r2SCAN+rVV10 predicts that Ge₇Se₁₂F₄ in P4̄ has an atomic volume of 24.4 Å³/atom. HSE06 with spin-orbit coupling predicts that RbMgBi in P4/nmm has an offset of the lowest direct bandgap above the fundamental bandgap (HSE06 hybrid functional with spin–orbit interaction) of 0.06 eV and a decrease in the HSE06 bandgap on including SOC of 0.62 eV. r²SCAN gives BeGa₂₃Nb₅PO₄₈ in Cm (remark: the magnetic order is undecided) a magnetic moment of 0.01 Bohr magnetons per atom. r2SCAN+rVV10 gives NiPt₂S₆ in P3̄1m a formation enthalpy of -0.39 eV atom⁻¹.